First-principles data

ScMgPtAu (F-43m) | r2SCAN meta-GGA | permittivity at 633 nm (ε1): -8.0 | permittivity at 633 nm (ε2): 4.5
LaPdZnGe2 (I-4m2) | r2SCAN meta-GGA | bulk modulus: 101 GPa
Y6BiAs2Se3 (C2/m) | r2SCAN+rVV10 | bulk modulus: 78 GPa
Pt3Sn2Sb (Cmcm) | r2SCAN meta-GGA | states at the Fermi level: 0.39 per eV per atom